Computed values

formula, space group, case, functional, remark, result
WC, No. 187, "vacancy-mediated Ge diffusion, C sublattice, paired with V_C, rich limits at the elemental references or the onset of spontaneous vacancy formation, other compounds not considered", PBEsol on r²SCAN geometries, the same calculation in r2SCAN missed its lab check; diffusion in real samples may be far faster, activation energy of diffusion with equilibrium vacancies (W-rich) 5.49 eV; activation energy of diffusion with equilibrium vacancies (C-rich) 5.98 eV
amorphous In-Ga-Zn-O (In:Ga:Zn = 2:1:2), -, "Zn atom (neighbours O at 1.96, 1.98, 2.09, 2.13 and 2.17 Å; nearest metal In at 2.85 Å), no defects, quench #7", DFT (r2SCAN), not checked against measurements; a learned potential made the glass, initial-state Zn 1s binding-energy shift (relative to its element's mean in the defect-free film) -0.29 eV
ordered Ga0.25Al0.75P, No. 215, "Ce dopant on an Al site (Ce_Al), ordered phase of the alloy", G₀W₀@r²SCAN + r²SCAN relaxation energies, less sure for a partly filled d or f shell; a doubtful quasiparticle; not converged with the cell's size; not checked against measurements, transition level above valence band (+1/0) 0.81 eV
amorphous In-Zn mixed oxide with a molar In-to-Zn ratio of 1:3, -, "In atom (bonded to 6 O; 2.46 Å from the defect) at interstitial H (charge +1; as a hydroxyl; nearest metals Zn at 2.4 Å, In at 2.5 Å, Zn at 2.5 Å, In at 2.6 Å and Zn at 3.0 Å)", DFT (r2SCAN), "such values missed their lab check, which had only other elements; a learned potential made the glass", quadrupole coupling C_Q of ¹¹⁵In 224 MHz; field-gradient asymmetry η 0.39
a shorted capacitor of wurtzite Al0.67Sc0.33N (0001) between Ti-ended TiN(111) electrodes, -, "8 cation planes thick, ordered alloy with zigzag chains of the rarer cation, rock-salt TiN strained to fit the film, single domain, with Y in place of all the outermost cations at its top interface, polarized away from the top interface", TASK on r²SCAN+rVV10 geometries, "not checked against measurements; the electrode is strained by up to 5.6%; carriers spilled into the film in r2SCAN+rVV10, so barriers and fields reflect a pinned band edge, not the interface", shift of the top interface's electron barrier from the stoichiometric interface's -1.73 eV
HfO2, No. 29, "N–Si defect pair (N_O–Si_Hf), charge -1, at a 4-fold site of O, C1 symmetry, atom: the defect's N, with 1 Si, 3 Hf and 2 O as neighbours", DFT (r2SCAN), the structure may be metastable in r2SCAN, "on-site force constant (stiffest axis, with all other atoms held) 28.9 eV/Å²; on-site force constant (middle axis, with all other atoms held) 14.9 eV/Å²; on-site force constant (softest axis, with all other atoms held) 11.8 eV/Å²"
P replacing one Si atom near the interface of the Si4O5N2/Si(001) stack after H addition, -, at a depth of 3.5 Å in the Si from interface 1, DFT (r2SCAN), one site in one model; its depth differs with its charge; this method missed its lab check, Si-H bond length (charge state 0) 1.527 Å; harmonic Si-H stretch wavenumber (charge state 0) 1887 cm-1; anharmonic Si-H stretch wavenumber (charge state 0) 1785 cm-1; harmonic Si-D stretch wavenumber (charge state 0) 1358 cm-1; anharmonic Si-D stretch wavenumber (charge state 0) 1305 cm-1
intermediate of the gas-phase ligand exchange Ta((CH3)3CN)(N(CH3)2)3 + SiH2Cl2 → Ta((CH3)3CN)(N(CH3)2)2Cl + SiH2ClN(CH3)2, -, "singlet state, old and new bonds both present", PBE0-D3(BJ)//ωB97X-D3(BJ), not checked against measurements, enthalpy at 298 K relative to the separated reactants -42.1 kJ/mol
H interstitial in an amorphous Ga-Zn mixed oxide (Ga:Zn = 1:5 by moles of metal), -, "sample #7 (150 atoms), Fermi level at the CBM, relative to ½H2", hybrid DFT (HSE06), a learned potential made the glass; not checked against measurements, "formation energy at the most stable site (charge -1, counting only the hydride at -1) 0.30 eV"
wurtzite BeO, P63mc, "Li on Be's site next to a vacancy of O, charge +1", DFT (r2SCAN), -, Bader charge of O (mean over 3 atoms 2.2 Å from the defect's centre) -1.69 e; Bader charge of Be (mean over 2 atoms 2.5 Å from the defect's centre) 1.70 e; Bader charge of O (one atom 2.5 Å from the defect's centre) -1.73 e; Bader charge of Be (one atom 2.6 Å from the defect's centre) 1.71 e; Bader charge of Be (mean over 2 atoms 2.8 Å from the defect's centre) 1.72 e; Bader charge of O (mean over 2 atoms 2.8 Å from the defect's centre) -1.73 e
adsorbate-free GaN(10-10), -, "band of the antisymmetric C-H stretch of CH3 bonded to Si (the 2nd highest in wavenumber of 3 such; 2 modes per cell) at the reacting site after the step SiMe3(NMe2) → SiMe3* + NMe2*, cell covering 1.0 square nanometres", rev-vdW-DF2, the product may have lower forms, harmonic wavenumber (intensity-weighted mean) 3009 cm-1
β-Ga2O3, C2/m, "Re on Ga's site, on the Ga site with 6 O neighbours at a mean 2.00 Å, net spin 0 μB at charge +4 and 1 μB at charge +3, in a metastable form at charge +4", DFT (r2SCAN), one charge would lose its carrier to a band; this method missed its lab check, transition level above valence band (+4/+3) -0.19 eV; transition level below conduction band (+4/+3) 3.21 eV
Al, No. 225, "randomly distributed Zr_Al substitutional defects, defect-to-lattice-site ratio 5.8:100, frozen ions, orientationally averaged", PBEsol + Kubo-Greenwood, -, residual resistivity 33.9 μΩ cm; residual resistivity per defect concentration 5.9 μΩ cm per % of sites
AlH2(dmap) adsorbed on Al-terminated NiAl(100), -, dmap: 1-dimethylamino-2-propoxide, r²SCAN+rVV10//rev-vdW-DF2, the same calculation in rev-vdW-DF2 missed its lab check on binding energies, harmonic free energy of adsorption at 10 Pa (200 °C) -2.16 eV; harmonic free energy of adsorption at 10 Pa (300 °C) -1.86 eV; harmonic free energy of adsorption at 10 Pa (400 °C) -1.56 eV
amorphous Ga-Zn mixed oxide with a molar Ga-to-Zn ratio of 1:2, -, "Zn atom (neighbours O at 1.84, 1.87 and 1.92 Å; nearest metal Zn at 2.98 Å; 2.12 Å from the defect) at an O vacancy (charge +2; the missing O was bonded to 4 Zn; nearest metals Zn at 1.9 Å, Zn at 2.1 Å, Zn at 2.4 Å, Zn at 3.0 Å and Zn at 3.3 Å)", r²SCAN ΔSCF, "not checked against measurements; a learned potential made the glass; without the cell's charged background, about 0.2 eV higher per unit of positive charge", core-level Zn 2p binding-energy shift (relative to its element's mean in the defect-free film) 0.84 eV
(101)-oriented α-cristobalite SiO2 with a single-silanol surface concentration of 4.9 × 10¹⁴ cm⁻², -, "C atom (in C3H8O3V; bonded to H, O and 2 C) of the adsorbed product of the step O-VO(OiPr)2* + H2O → O-VO(OH)(OiPr)* + iPrOH (earlier: VO(OiPr)3 binds at O-H and loses OiPr as iPrOH), surface coverage 0.61 nm⁻²", r²SCAN+rVV10, the product may have lower forms, bond length C-H 1.10 Å; bond length C-O 1.45 Å; shortest bond length C-C 1.51 Å; longest bond length C-C 1.52 Å; height above the adsorbate-free surface's top heavy atom 2.6 Å